Calculated properties

crystal, space group, method, remark, result
Al2O3 covered by Cr3Al, -, DFT (r2SCAN), a learned potential made the glass; this method failed a lab check: effective work function on HfO₂, effective work function 3.97 eV
ZnSiN2(100) (Pna2_1)/ZnGeN2(100) (Pna2_1) interface, -, r2SCAN+rVV10, -, work of separation 4.22 J/m²; shortest distance across 1.75 Å; interface dipole -0.0953 eV
MgO(100) (Fm-3m)/PbF2(111) (Fm-3m) interface, -, r2SCAN+rVV10, -, work of separation 0.565 J/m²; shortest distance across 1.94 Å; interface dipole -0.0195 eV
Sc5MoN6, C2/m, DFT (r2SCAN), -, formation energy -1.91 eV per atom
Nb6C5(021) (C2/m)/Ru(0001) (P6_3/mmc) interface, -, r2SCAN+rVV10, -, work of separation 3.93 J/m²; shortest distance across 2.08 Å; contact potential -1.64 eV
Sc5O2, C2/m, DFT-PBEsol, -, density 3.70 g/cm³; energy above competing phases 42 meV/atom; states at Fermi level 0.69 per eV per atom
"Fm-3m RbCl(110) on I-42d CuGaS2(101), fit 2", -, r2SCAN+rVV10 with HSE06 band edges, -, valence offset (film less substrate) -3.00 eV; conduction offset (film less substrate) 1.10 eV
Ti5Te8, C2/m, DFT (r2SCAN), -, shear modulus 33 GPa; Young's modulus 80 GPa
ZrSi2 on GaSb(001), -, DFT (r2SCAN), -, interface energy 0.526 J/m²
K3HSe2O8, C2/c, r2SCAN+rVV10, -, work of adhesion to Ag(001) by r2SCAN+rVV10 0.33 J/m²; energy of the interface with Ag(001) by r2SCAN+rVV10 1.25 J/m²; wetting ratio with Ag(001) by r2SCAN+rVV10 0.13
Fm-3m TmN(100) on Pm-3m SrTiO3(100), -, r2SCAN+rVV10, -, work of separation 1.60 J/m²; shortest distance across 2.07 Å; interface dipole -1.27 eV
I4/mmm SnF4(001) on Pnma SrHfO3(010), -, r2SCAN+rVV10 with HSE06 band edges, -, valence offset (film less substrate) -4.25 eV; conduction offset (film less substrate) -4.44 eV